Computed values

Within DD-r2SCANH with spin-orbit coupling, chalcopyrite AgAlTe₂ is found to have a difference between the lowest direct and fundamental band gaps (E_dir − Eg) in DD-r2SCANH of 0.00 eV.